First-principles data

At the r2SCAN level, Al-site Cu in alpha-Al2O3 (R-3c, rhombohedral) (net spin 2 μB at charge 0 and 1 μB at charge -1) (remark: such values missed their lab check) shows a relaxation energy (charge 0, from the geometry of charge -1) of 1.02 eV, a Huang Rhys factor (charge 0, from the geometry of charge -1) of 15, an effective phonon energy (charge 0, along the 0/-1 configuration coordinate) of 55 meV, a relaxation energy (charge -1, from the geometry of charge 0) of 1.10 eV, a Huang Rhys factor (charge -1, from the geometry of charge 0) of 16 and an effective phonon energy (charge -1, along the 0/-1 configuration coordinate) of 55 meV. At the r2SCAN level, an interstitial H atom in c-BN (net spin 1 μB at charge 0 and 0 μB at charge -1, in a metastable form at charge -1) (remark: such values missed their lab check) shows a relaxation energy (charge 0, from the geometry of charge -1) of 1.04 eV, a Huang Rhys factor (charge 0, from the geometry of charge -1) of 8.4, an effective phonon energy (charge 0, along the 0/-1 configuration coordinate) of 118 meV, a relaxation energy (charge -1, from the geometry of charge 0) of 0.72 eV, a Huang Rhys factor (charge -1, from the geometry of charge 0) of 6.0 and an effective phonon energy (charge -1, along the 0/-1 configuration coordinate) of 114 meV.